Simulation summary

Within rev-vdW-DF2, Ge(OEt)4 adsorbed on bare Cu(111) (0.67 intact molecules per nm²) (remark: at best metastable, as a reacted form is lower in r2SCAN+rVV10) is found to have a shortest O-Cu bond length between adsorbate and surface of 2.29 Å.